Simulation summary

Crystal & Space group & Method & Result \\
\hline
AlGa2N3 & P3m1 & PBEsol & lattice constant a 3.152 Å; lattice constant c 7.719 Å; density 5.212 g/cm³; mean distance to the nearest neighbour 1.918 Å; shortest distance between two atoms 1.889 Å \\
Zn2CdS2Se & Imm2 & HSE06@PBE & calculated widest gap near the Fermi level 2.246 eV; calculated gap between filled and empty levels 2.246 eV \\